Computed values

Al2 Br8 Ge1 Hg4 Te5 in I$\bar{4}$, No. 82; HSE06; calculated minimum direct band gap 1.05 eV; calculated E$_{gap}$ with SO coupling 0.97 eV
Pm-3m LaSn3(110) on Fm-3m LiF(100); r2SCAN+rVV10 (remark: this method failed a lab check: work of separation); work of separation (WoS) 0.353 J/m^2